Computed values

## CoSi [P213], Si on Co's site
r²SCAN + dilute-defect thermodynamics results
remark: not checked against measurements; may not be converged with the cell's size
low-T effective defect formation energy, E_f^eff, for the on-stoichiometry crystal: 3.70 eV